- ScN (P-6m2): PET-OMat-S+D3(BJ) (machine-learned potential) relative energy E$_{rel}$ (reference: P63/mmc structure) 376.0 meV per atom
- hexagonal Fe$_{2}$Ge: BLYP total magnetic moment per atom 1.2 μB/atom
- PbGeS$_{2}$Se$_{2}$, atomically thin sheet: MS2 mean density of states in a window of roughly ±0.2 eV centred on E$_{F}$ 0.223 states/eV per atom
- Ti$_{4}$C$_{3}$N (R-3m), (0001) in-plane biaxial strain of +1.5%, no out-of-plane cell relaxation: GGA-PBE mean density of states in a window of roughly ±0.2 eV centred on E$_{F}$ 0.204 states/eV per atom, strain energy 8.567 meV per atom, average in-plane stress (tensile positive) 9.113 GPa